| crystal | space group | case | functional | result |
|---|---|---|---|---|
| AlGa$_{2}$P$_{3}$ | Imm2, #44 | (100) face, 5.8 Å slab | DFT (PBE) | electron affinity 4.99 eV |
| ZnMgCd$_{4}$PtPd | Fmm2, #42 | - | PET-OMAD-S (machine-learned potential) | Hill-averaged shear modulus G$_{H}$ 40.36 GPa; Young's modulus (Voigt–Reuss–Hill average) 106.6 GPa; frequency of the highest optical mode at Γ in the computed cell 265.3 cm⁻¹; ΔH$_{mix}$ relative to PdPtCd$_{4}$Zn$_{2}$ (Pmm2) and PdPtCd$_{4}$Mg$_{2}$ (Pmm2) -4.447 meV atom⁻¹ |
| AlIn$_{2}$N$_{3}$ | P3m1, #156 | germanium atom occupying an aluminum lattice site, substituted fraction x = 1/4 | DFT (PBEsol) | theoretical energy gap between occupied and unoccupied states 0.000 eV |
| AlGa$_{2}$PAs$_{2}$ | Imm2, #44 | neutral phosphorus-on-arsenic antisite defect, 30 atoms per supercell, pure elements as reference | PET-OMat-S (machine-learned potential) | energy of formation -0.18 eV |
| alpha-tin | - | neutral interstitial copper atom, supercell size: 32 atoms | PBE+D3(BJ) | electronic DOS in a window of about ±0.4 eV centered on the Fermi energy 0.149 states/eV per atom |
| Al$_{6}$Cu$_{2}$Ru | P$\bar{3}$m1, #164 | (10$\bar{1}$0) face, 14.1 Å slab | DFT (PBE) | surface energy per unit area 1.47 J/m2 |
| boron phosphide (BP) | I$\bar{4}$m2, #119 | silicon atom occupying a boron lattice site, biaxial ε$_{∥}$ = +1.5% on (001), doping level 1/16 | DFT (PBE) | a-axis length 3.264 Å; cell parameter along the c axis 4.578 Å; ⟨d$_{NN}$⟩ (dopant site, 4-fold coordination) 2.196 Å; change in average atomic volume 1.308 % |
| Nb$_{2}$CN | P$\bar{6}$m2, #187 | chlorine atom occupying a carbon lattice site, substituted fraction x = 1/12 | DFT (PBE) | electronic DOS in a window of about ±0.4 eV centered on the Fermi energy 0.454 states/eV per atom |